Li₂UNp₂S₆ in No. 12
functional: r2SCAN
first-neighbor distance r(U–S): 2.68 Å
first-neighbor distance r(Li–S): 2.74 Å
first-neighbor distance r(Np–S): 2.76 Å

C₁₈H₂₀CuN₂O₄ in No. 2
functional: r2SCAN+rVV10
N magnetic moment: 0.05 μ_B
Cu magnetic moment: 0.64 μ_B

Ti₂RhN in No. 166
functional: r2SCAN
EFG V_zz (N): 0.08 ×10²¹ V/m²
N quadrupolar asymmetry parameter η_Q: 0.00
N NQCC (absolute value): 0.038 MHz
highest nuclear quadrupole resonance frequency of nitrogen: 0.029 MHz

Tl₂P₂S₆ in No. 71
functional: r2SCAN
energy separation between the two highest valence bands: 0.16 eV

Ba₃Sr₃ZnIn₂ in No. 189
functional: r2SCAN
Drude plasma frequency: 2.05 eV
root-mean-square Fermi velocity: 2.68 ×10⁵ m/s
bulk resistivity × electron mean free path: 35.7 ×10⁻¹⁶ Ω m²
min. plasma freq.: 1.45 eV
maximum plasma frequency: 2.89 eV
ρ_0λ along the best axis: 21.4 ×10⁻¹⁶ Ω m²

La₂Mg₃Cu₂Al in No. 8
functional: r2SCAN
spectral extent of optical hyperbolicity: 0.00 eV
average interband dielectric loss factor ε″ over the 800–2500 nm band: 39

Ti₃Co₂Si₄ in No. 12
functional: r2SCAN
Drude plasma frequency: 1.64 eV
root-mean-square Fermi velocity: 1.94 ×10⁵ m/s
bulk resistivity × electron mean free path: 38.1 ×10⁻¹⁶ Ω m²
min. plasma freq.: 1.45 eV
maximum plasma frequency: 1.81 eV
ρ_0λ along the best axis: 34.1 ×10⁻¹⁶ Ω m²

Sr6Pd2O in P21/c
functional: r2SCAN
resistivity × MFP, worst axis: 67.0 ×10⁻¹⁶ Ω m²

C₁₈H₁₆Cl₂N₂O₁₀ in No. 2
functional: r2SCAN+rVV10
elastic constant C45: -2.9 GPa
elastic constant C46: 3.4 GPa
elastic constant C56: -1.6 GPa

C₁₂H₁₄CuF₃O₂ in No. 2
functional: r2SCAN+rVV10
electron effective mass along a: 2.5 m0
electron mass 17° off the c-axis: 12 m0

DyFe2Ge2 in I4/mmm
functional: r2SCAN
mean Bader charge on dysprosium atoms: 1.58 e
mean Bader charge on iron atoms: 0.17 e
mean Bader charge on germanium atoms: -0.96 e

wilkmanite (trinickel tetraselenide)
functional: r2SCAN
Ni 3d PDOS at E_F (states/eV/Ni atom): 0.35
Se 4p PDOS at E_F (states/eV/Se atom): 0.43

Sc₃CoAl₅ in No. 38
functional: r2SCAN
absorption cross section per particle volume (C_abs/V) for a small sphere immersed in water, 400 to 700 nm: 14 μm²/μm³
absorption cross section per particle volume (C_abs/V) for a small sphere immersed in water, 700 to 1350 nm: 4.9 μm²/μm³

CaLaNi₂Pt₆B₂ in No. 65
functional: r2SCAN
incompressibility: 171 GPa

Ti₁₂CoGa₃ in No. 25
functional: r2SCAN
electronic density of states at the Fermi level N(E_F): 0.99 per eV per atom

AgZnIn in No. 129
functional: r2SCAN
resistivity × MFP, worst axis: 21.1 ×10⁻¹⁶ Ω m²

Na2AgP2O7 in C2/c
functional: r2SCAN shifted to the HSE06 gap
n (λ = 589 nm, E nearly ⊥ bc): 1.83
refractive index at 589 nm for light polarized along b: 1.90
refractive index (589 nm, 8° from c): 1.94

LaCu₂ZnGa in No. 119
functional: r2SCAN
formation enthalpy: -0.34 eV/atom

RhPt4Cu7 in P-3m1
functional: r2SCAN
Bader volume averaged over Rh sites: 15.0 Å^3
Bader volume averaged over Pt sites: 16.1 Å^3
Bader volume averaged over Cu sites: 11.3 Å^3

Mn₅VO₁₂ in No. 12
functional: HSE06
calculated energy band gap: 2.45 eV

C₁₈H₁₄ClNO₄ in No. 2
functional: r2SCAN+rVV10 shifted to the HSE06 gap
direct optical absorption onset E_onset at 1 μm⁻¹: 4.28 eV
calculated onset energy in excess of the band gap E_g: 0.07 eV
direct optical absorption onset E_onset at 10 μm⁻¹: 5.05 eV
α_dir(589 nm): 0.00 per μm
ideal solar cell efficiency η (thickness L = 0.5 μm, direct absorption): 0.0 %

Zr₂Fe₃Al in No. 194
functional: r2SCAN
incompressibility: 129 GPa

Y₃ThRu₄ in No. 166
functional: r2SCAN
EFG V_zz (Th): 18.4 ×10²¹ V/m²
Th quadrupolar asymmetry parameter η_Q: 0.00
Th NQCC (absolute value): 1386 MHz
highest nuclear quadrupole resonance frequency of thorium: 416 MHz

W₂MoMn₅B₂ in No. 127
functional: r2SCAN
formation enthalpy: -0.06 eV/atom